Simulation summary

BaAg2S2 [P-3m1], (11-20) surface, 8.6 Å film
functional: r2SCAN+D4
remark: doubtful: it includes the strain energy of another functional's geometry
surface energy: 0.60 J/m^2